Pt₃TeSSe₄ [Cm, #8], neutral antisite Te on the Pt sublattice (Te_{Pt}) (next to 2 S and 4 Se), vs. pure elements, 27 atoms/cell by LDA (remark: doubtful: it includes the strain energy of another functional's geometry) => defect formation energy 1.2 eV
MgCd3Te4 [P3m1], neutral Te vacancy (site 2 of 4), 32-atom cell, from the pure elements by PET-OMat-S (machine-learned potential) => defect formation energy 2.4 eV
MoW₂TaSe₈ [Pmm2, #25], neutral W monovacancy (V_{W}) (site 2 of 2), vs. pure elements, 24 atoms/cell by PBE+D3(BJ) => defect formation energy 4.9 eV
WB [C2/c, #15], neutral W monovacancy (V_{W}), 32-atom supercell, B-rich conditions by r²SCAN (remark: doubtful: it includes the strain energy of another functional's geometry) => defect formation energy 0.3 eV
Zn5SSe4 [Cm], neutral Zn interstitial, 30-atom cell, from the pure elements by GGA-PBE => defect formation energy 2.7 eV
WMo3Te8 [Pmm2], neutral Mo interstitial, 24-atom cell, from the pure elements by LDA => defect formation energy 3.0 eV
GeSb₂Se₄ [R3m, #160], neutral Se monovacancy (V_{Se}) (site 2 of 4), vs. pure elements, 28 atoms/cell by PET-MAD-S 1.6 (machine-learned potential) (remark: doubtful: it includes the strain energy of another functional's geometry) => defect formation energy 1.7 eV
SnAuY [P6₃mc, #186], neutral Sn monovacancy (V_{Sn}), vs. pure elements, 36 atoms/cell by r²SCAN => defect formation energy 2.8 eV
Bi₂Pb₂Te₅ [P3̄m1, #164], neutral Pb self-interstitial (Pbᵢ), vs. pure elements, 36 atoms/cell by LDA (remark: doubtful: it includes the strain energy of another functional's geometry) => defect formation energy 0.0 eV
Al₅In [C2/m, #12], neutral In monovacancy (V_{In}), 36-atom supercell, In-rich conditions by GGA-PBE (remark: doubtful) => defect formation energy 0.0 eV
ZrSeTe [P3m1], neutral Se vacancy, 27-atom cell, from the pure elements by MACE-MPA-0 (machine-learned potential) (remark: doubtful: it includes the strain energy of another functional's geometry) => defect formation energy 2.5 eV
ThSbTe [P4/nmm], neutral Sb vacancy, 24-atom cell, from the pure elements by PET-OMat-S (machine-learned potential) => defect formation energy 1.4 eV
Bi₂Sb₂SeS₃Te₂, neutral Te monovacancy (V_{Te}) (next to 2 Bi and 4 Sb) in a sheet, vs. pure elements, 20 atoms/cell by SevenNet-0 (machine-learned potential) => defect formation energy 0.9 eV
sphalerite ZnSe, neutral interstitial Li atom (Liᵢ), 32-atom supercell, Se-rich conditions by GGA-PBEsol => defect formation energy 0.6 eV
HfC [P6₃/mmc, #194], neutral C monovacancy (V_{C}), 32-atom supercell, C-rich conditions by SevenNet-l3i5 (machine-learned potential) => defect formation energy 1.9 eV
MnSe [C2/m, #12], neutral interstitial N atom (Nᵢ), in-plane strain: +2% biaxial, plane: (112̄0), cell size: 36 atoms, μ_Se at the Se-rich limit by PET-OMat-S (machine-learned potential) => defect formation energy 1.4 eV
BaPbZr2O6 [Amm2], neutral O vacancy (6-fold site), 30-atom cell, from the pure elements by GGA-PBE => defect formation energy 6.3 eV
anti-rutile Ti₂N, neutral Ti monovacancy (V_{Ti}), 24-atom supercell, Ti-rich conditions by GGA-PBE => defect formation energy 3.7 eV
GaAlGeO5 [Pc], neutral Ge-on-Ga antisite (6-fold site), 32-atom cell, from the pure elements by r²SCAN (remark: doubtful: it includes the strain energy of another functional's geometry) => defect formation energy 2.9 eV
CaLiP [P31m, #157], neutral P monovacancy (V_{P}) (next to 3 Ca and 6 Li), vs. pure elements, 27 atoms/cell by LDA (remark: doubtful: it includes the strain energy of another functional's geometry) => defect formation energy 4.2 eV
Al3PAsSb [P3m1], neutral Al vacancy (next to 3 P and 1 Sb), 24-atom cell, from the pure elements by GGA-PBE (remark: doubtful) => defect formation energy 3.4 eV
BiScSb₂Te₆, neutral Te monovacancy (V_{Te}) (site 2 of 6) in a sheet, vs. pure elements, 20 atoms/cell by GGA-PBE (remark: doubtful: it includes the strain energy of another functional's geometry) => defect formation energy 1.4 eV
AlGaIn₄N₆ [P3m1, #156], neutral Ga self-interstitial (Gaᵢ), vs. pure elements, 36 atoms/cell by GGA-PBEsol => defect formation energy 3.4 eV
MgC₄H₄O₄ [C2, #5], neutral O monovacancy (V_{O}) (site 2 of 2), vs. pure elements, 26 atoms/cell by GGA-PBEsol => defect formation energy 5.0 eV